Within r2SCAN, interstitial P in rutile MgF2 in P42/mnm is found to have a nearest-neighbour P–F distance, charge state +5 of 1.61 angstrom, a nearest-neighbour P–F distance, charge state +3 of 1.58 angstrom, a nearest-neighbour P–F distance, charge state +2 of 1.69 angstrom, a nearest-neighbour P–F distance, charge state +1 of 1.84 angstrom, a nearest-neighbour P–F distance, charge state 0 of 1.65 angstrom and a nearest-neighbour P–Mg distance, charge state -2 of 2.40 angstrom.